We ran r2SCAN on TaNbW₂Co₈ in P3m1 and found that its density of states within about 0.4 eV of the Fermi energy is 1.393 states/eV per atom. When ScWRu in Imma is calculated with PBEsol+DMFT, the long-time d-shell moment in the paramagnet (maximum over sites) is 0.092 μ_B, the largest equal-time local magnetic moment of any d shell is 1.510 μ_B and the mass enhancement factor is 1.060. When Ba₂Al₃FeO₈ in P3 is calculated with PBEsol, the heat of formation is -2.73 eV per atom. We ran HSE12 on CsRb₃Gd₄Te₈ in R-3m and found that its net magnetic moment μ is 1.75 Bohr magnetons per atom. When FeCo₈ in I4/mmm (uniaxially strained by -0.8% along [100]) is calculated with PET-OMat-S (machine-learned potential), the strain energy per atom is 0.524 meV atom⁻¹ and the uniaxial stress (tension positive) is -1.941 GPa. When Sc₄O₃ in I4/mmm is calculated with OFR2, the heat of formation is -2.58 eV per atom. We ran SevenNet-l3i5 (machine-learned potential) on Zr₂CuAl in P4/mmm and found that its bulk elastic modulus is 103 GPa. We ran r2SCAN on AgAlO2 in P63/mmc (+4.5% shear strain between [0001] and [11-20]) and found that its strain energy per atom is 1.298 meV atom⁻¹ and its τ is 0.824 GPa. We ran r2SCAN on fluorite TiO2 in Fm-3m and found that its density ρ is 4.789 g/cm³, its mean nearest-neighbour distance is 2.080 Å, its length of lattice vector a is 4.803 Å and its min. NN distance for Ti is 2.080 Å. Measurements on TiO2 (rutile, P42/mnm) find a density of 4.25 g/cm³ (synthetic). We ran HSE06+D3 on SeO3 in Cmcm (at 2 GPa) and found that its longest Se–neighbour distance in the first coordination sphere is 1.597 Å and its relative volume change is -17.61 %. We ran DD-r2SCANH+SOC on C₄H₇I₂NSe₂ in Cc (at the lattice parameters of C₄H₇I₂NS₂) and found that its calculated min. direct gap is 3.699 eV. We ran HISS on Mn₄NiC₂As in P-6m2 and found that its density of states within about 0.2 eV of the Fermi energy is 0.339 states/eV per atom, its spin polarisation in the vicinity of the Fermi level is 25.20 % and its maximum spin magnetic moment on a single atom is 3.847 μ_B.